KGaCr2O8 in C2/m
functional: r²SCAN+rVV10
magnetic moment: 0.0 μB/atom

MgMo3S4 in P1
functional: r2SCAN
magnetic moment: 0.0 μB/atom

MgPt2Zn in I4/mmm
functional: r2SCAN
magnetic moment: 0.0 μB/atom

SnF2 in P4212
functional: r2SCAN
magnetic moment: 0.0 μB/atom